Calculated properties

ωB97M-V/SMD//B3LYP-D4 with no outer waters predicts that the aqueous [Sc(C2HO4)(H2O)5]²⁺ ion (distorted pentagonal bipyramidal, singlet, ligand bound by 2 carboxyl O, protonated at carboxyl O; ligand, in any protonation state: oxalate) has an intrinsic atomic orbital charge on Sc of 1.50 e, an intrinsic atomic orbital charge on the oxalate ligand of -0.53 e, a mean intrinsic atomic orbital charge per water ligand of 0.21 e and an intrinsic atomic orbital charge on the most positive H of 0.453 e.